* LaAuPbO (P4/nmm): optB86b-vdW calculated bandgap 0.00 eV
* RuWO4 (Cmmm): r2SCAN+U calculated bandgap 0.00 eV
* MoIn₂S₂ (#187): vdW-DF-cx calculated bandgap 0.00 eV
* Fe₂Mn₂CrVGe₂ (#160): revTPSS calculated bandgap 0.00 eV
* GaPtTiLi (#216): HSE06 calculated bandgap 1.78 eV
* AsCl₂F (#62): HSE06+D3 calculated bandgap 5.44 eV
* CdZnTeI2 (Imm2): HSE06 calculated bandgap 2.59 eV
* NbKO₂ (#194): r2SCAN+rVV10 calculated bandgap 1.44 eV
* Ga₂Cd₃As₂Se₂S (#8): DD-r2SCANH with spin-orbit coupling calculated bandgap 1.39 eV
* CsZnInAs2 (P21/c): HSE06+D3 calculated bandgap 0.73 eV
* Ag₃AsS₄ (#31): DD-r2SCANH with spin-orbit coupling calculated bandgap 1.68 eV
* Ba₇Sr₂Si₁₂O₁₅C₆N₂₀ (#1): PBE0 calculated bandgap 5.68 eV